Computed values

According to r2SCAN+rVV10, an O vacancy with added F near the interface of amorphous HfO2 on monolayer MoS2 (1.1 Å from interface 1 on the amorphous HfO2 side) (remark: one site in one model; shallow levels aren't counted) has a stable charge across the gap of monolayer MoS2 of 1 e. According to HSE06+D3(BJ), an O dangling bond (backed by two Al) with added H near the interface of amorphous Al2O3 on monolayer MoS2 (1.8 Å into the amorphous Al2O3 from interface 1) (remark: one site in one model; shallow levels aren't counted; a lower structure may be missing) has a stable charge across the gap of monolayer MoS2 of 0.00 e.